Crystal & Symmetry & Case & Functional & Result \\
\hline
CuMgP2O7 & P21/c & - & r2SCAN+U & formation energy -2.40 eV atom⁻¹ \\
Mg$_{2}$OTe & Pmmn & temperature: 300, mass of: Te, mass: 79.0 & Boltzmann equation in r2SCAN, with Te's mass set to 79 & share of κ$_{lat}$ due to interband phonon tunnelling at 300 K (r2SCAN, Boltzmann equation, mass substitution on one element) 7.15 %; four-phonon scattering fraction for heat-carrying modes at 300 K from the Boltzmann transport equation with r2SCAN and an altered atomic mass for one element 14.0 %; mean free path Λ$_{50}$ at which the normalized cumulative κ$_{lat}$ reaches 0.5 (r²SCAN BTE, one element's mass modified, T = 300 K) 8.9 nm; BTE-calculated LTC along the a axis at 300 K using r2SCAN with one element assigned a different mass 5.04 W m-1 K-1; b-axis lattice thermal conductivity at 300 K (BTE, r2SCAN) with the atomic mass of one element changed 6.45 W m-1 K-1; phonon thermal conductivity in the c direction at 300 K from the BTE with r2SCAN force constants and one element assigned a different mass 3.10 W m-1 K-1 \\
CaHf(BO3)2 & R-3 & - & r2SCAN meta-GGA & BTE-calculated LTC along the a axis at 300 K using r2SCAN 7.77 W m-1 K-1; lattice thermal conductivity along the b axis at 300 K (BTE, r2SCAN) 7.77 W m-1 K-1; lattice thermal conductivity along [001] at 300 K obtained by solving the BTE with r2SCAN force constants 4.83 W m-1 K-1; Λ at κ$_{cum}$/κ$_{L}$ = 0.5 (r2SCAN phonon BTE, 300 K) 40.3 nm; isotope-pure κ$_{ph}$ at T = 300 K, averaged over directions (BTE, r2SCAN) 6.91 W m-1 K-1; four-phonon contribution to the total scattering rate of heat-carrying phonons at 300 K (BTE, r2SCAN) 4.6 % \\
PbGeO3 & R-3 & (10-11) surface & r2SCAN meta-GGA & surface energy σ 0.31 J/m^2 \\
AsF$_{6}$Ga & R$\bar{3}$ & (2$\bar{1}$$\bar{1}$3) face & r2SCAN+rVV10 & surface energy σ 0.04 J/m^2 \\
Mg4AgZn & I422 & (312) surface & r2SCAN meta-GGA & surface energy σ 0.88 J/m^2 \\
CdNa$_{2}$S$_{4}$Sn & I$\bar{4}$ & - & HSEsol & volume per atom 26.1 A^3/atom \\
PdTe5 & P2/m & (001) surface & r2SCAN+rVV10 & surface energy σ 0.27 J/m^2 \\